Simulation summary

formula	system	method	on-site IFC of S (isotropic) [eV/Å²]
AlAs	S-on-As substitution, q = +1	HSE06	7.1